Simulation summary

formula	symmetry	system	method	remark	ΔE_f [eV]
W2Mo3N5	P-6m2	neutral N vacancy (next to 6 Mo), 40-atom cell, from the pure elements	SevenNet-l3i5 (machine-learned potential)	-	1.52
NbMo₂CN₂	No. 187	neutral Nb vacancy (V_Nb), 24-atom cell, from the pure elements	PET-OMAD-S (machine-learned potential)	-	1.98
Fe₆Co₃PdNi₂	No. 65	neutral Co vacancy (V_Co) (next to 8 Fe, 3 Ni and 1 Pd), 24-atom cell, from the pure elements	r²SCAN	doubtful: it includes the strain energy of another functional's geometry	1.56
In4AlAsP4	Cm	neutral Al-on-P antisite (site 1 of 4), 30-atom cell, from the pure elements	r²SCAN	doubtful	3.50